Calculated properties

Calculations on a neutral Sc vacancy (next to 2 Sb and 4 Te) in Sc5SbTe4 in I4/m (30-atom cell) with LDA yield a density of states within about 0.4 eV of the Fermi level of 0.641 states/eV per atom.